DFT results

Calculations on IrKS2 [No. 194] with r2SCAN yield a ΔHf of -0.87 eV atom⁻¹.
Calculations on MgCa5SSe5 [No. 8] with PBEsol yield a ΔHf of -1.93 eV atom⁻¹.
With rVV10, we obtain for CdGe2I6 [No. 12] a ΔHf of -0.78 eV atom⁻¹.
Calculations on ZrBaLi2O4 [No. 121] with RPA@r²SCAN yield a ΔHf of -2.86 eV atom⁻¹.
Calculations on ZnGaCu [No. 129] with PBEsol yield a ΔHf of -0.01 eV atom⁻¹.
With PET-MAD-S 1.6 (machine-learned potential), we obtain for In5Al2As5Bi2 [No. 160] a ΔHf of -0.29 eV atom⁻¹.
Calculations on PdSrSi [No. 194] with HSE06 yield a ΔHf of -0.69 eV atom⁻¹.
With r²SCAN+SOC, we obtain for SnCs2H6 [No. 225] a ΔHf of -0.11 eV atom⁻¹.